DFT results

Formula & Space group & Case & Theory & Result \\
\hline
intermetallic NiCu$_{5}$ & #12 & +2% biaxial strain in the (001) plane, other dimensions held & DFT (LDA) & theoretical energy band gap 0.0 eV \\
Mg$_{2}$SnGeO$_{6}$ & #146 & +1.5% shear strain between [0001] and [11-20] & RPBE & theoretical min. direct gap 3.148 eV \\
cadmium pyrophosphate (Cd$_{2}$P$_{2}$O$_{7}$) & #12 & - & PET-MAD-S 1.6 (machine-learned potential) & compression modulus 118 GPa \\
O3-sodium cobalt oxide & - & - & DFT (r2SCAN) & theoretical min. direct gap 1.883 eV \\